At the r2SCAN meta-GGA level, an ordered substitutional alloy with Ca occupying 1/16 of the Mo sites in Mo in Im3̄m, No. 229 (neutral Mo₁₅Ca supercell, space group Pm-3m, uniaxial tension along [100], transverse stresses relaxed) shows a length of the most stretched Mo–Mo bond at 0% tensile strain of 3.238 angstrom, a length of the most stretched Mo–Mo bond at 1% tensile strain of 3.275 angstrom, a length of the most stretched Mo–Mo bond at 2.5% tensile strain of 3.332 angstrom, a length of the most stretched Mo–Mo bond at 5% tensile strain of 3.429 angstrom, a length of the most stretched Mo–Mo bond at 7.5% tensile strain of 3.530 angstrom and a length of the most stretched Mo–Mo bond at 10% tensile strain of 3.635 angstrom.